* amorphous Ga-Zn oxide (Ga:Zn = 5:1), O atom (bonded to 2 Ga and 2 Zn at 1.90 to 2.10 Å), defect-free, quenched sample 8: r2SCAN with semicore states (remark: such values missed their lab check; a learned potential made the glass) C_Q (e²qQ/h) of ¹⁷O 2.17 MHz
* Pt(111) (clean surface), Cl atom (bonded to 3 Pt of the surface) of the adsorbed product of the step TiCl4 → TiCl3* + Cl*, surface coverage 0.94 nm⁻²: RPBE ΔSCF on r2SCAN+rVV10 geometries (remark: its lab check passed, but had no case like this; the program warned about the relaxation's electronic state; the product may have lower forms) E_B(Cl 2p3/2) (E_F = 0, calibrated to one experimental line) 198.50 eV